First-principles data

According to rev-vdW-DF2//r²SCAN+rVV10, a neutral O atom on P's site in bare InP (001) slab with a mixed-dimer 2×4 reconstruction (in-plane supercell area 2.77 nm²) (remark: r2SCAN+rVV10 missed its lab check; includes a rearrangement of the surface) has a segregation energy from the seventh atomic layer to the top atomic layer (negative if favourable) of -0.44 eV.